Simulation summary

PET-OMAD-S (machine-learned potential) gives the neutral point defect Ti_Au (next to 8 Au, 2 Ti and 2 Zr) in Au6TiZr (space group C2/m, no. 12) (supercell size: 32 atoms, reference: pure elements) a defect formation energy of 0.07 eV. PBEsol gives a (100) slab of Hf2Si2Ta (~14 Å thick, indexed on the ordered crystal's axes) a near-Fermi-level density of states (DOS, window half-width ≈ 0.2 eV) of 0.701 states/eV per atom. r2SCAN predicts that the (11-20) face of AuFePt2 (space group R-3m, no. 166) (5.5 Å thin film) has a magnetic moment per atom of 1.00 μB/atom. r2SCAN gives the neutral point defect Sb_Ti (13-fold site) in Sb2Ti6V (space group P-62m, no. 189) (27-atom host supercell) a mean outward relaxation of the nearest neighbours around the defect of 0.009 Å and a maximum displacement of a host atom from its unrelaxed position of 0.329 Å. HSE06 gives the (101) surface of Zr5Mo (space group P4/mmm) (12.7 Å film) (remark: doubtful: the cells may differ in a second way, such as a distortion that only some of them made, so their differences needn't come from the stated change) a WF of 3.34 eV. PBEsol predicts that AuInPd5Sb (space group Amm2, no. 38) has a theoretical band gap Eg of 0.00 eV. r2SCAN predicts that the point defect F_N (next to 6 Nb) in N4Nb3Zr (space group P-6m2, no. 187) (substituted fraction x = 1/16) has a ΔE_sub of 1.54 eV. HSE06 gives the (1 1 0) face of BaO8Ru2 (space group C2/m, no. 12) (14.1 Å thin film) a magnetic moment per atom of 0.18 μB/atom. r2SCAN gives Br6MnTl2 (space group Fm-3m, no. 225) a theoretical band gap Eg of 0.45 eV. HSE06 gives the (11-20) face of Cd3MgS3Se (space group P3m1, no. 156) (6.2 Å thin film) a valence band maximum below the vacuum level of 6.55 eV. HSE06 predicts that the point defect Se_C in 2H-CSi (substituted fraction x = 1/36) (remark: doubtful: it includes the strain energy of another functional's geometry) has a ΔE_sub of 6.40 eV. HSE06 predicts that Ag4Ge8HfNb3 (space group I4mm, no. 107) has a theoretical band gap Eg of 0.00 eV. PBEsol predicts that ScSbTe3 (space group Pnma) has a volume of 31.1 Å³ per atom. r2SCAN predicts that AsAuPdSbSr (space group P4/nmm, no. 129) has a volume of 22.9 Å³ per atom. r2SCAN gives the (001) surface of EuNiSi2 (space group Cmcm) (6.0 Å film) (remark: not the ground state) a near-Fermi-level density of states (DOS, window half-width ≈ 0.2 eV) of 1.212 states/eV per atom, a spin polarization P close to the Fermi level of 53.40 % and a largest on-site spin moment of 6.847 μB. LDA gives BaIrO6Sc (space group P312, no. 149) a near-Fermi-level density of states (DOS, window half-width ≈ 0.4 eV) of 0.609 states/eV per atom, a spin polarization P close to the Fermi level of 23.25 % and a largest on-site spin moment of 0.829 μB.